W₄Zn₃ [C2/m, monoclinic] was studied in DFT-r2SCAN, where its density equals 14.35 g/cm³, its energy above competing phases equals 25 meV/atom, its cohesive energy equals 5.16 eV/atom and its states at Fermi level equals 0.32 per eV per atom.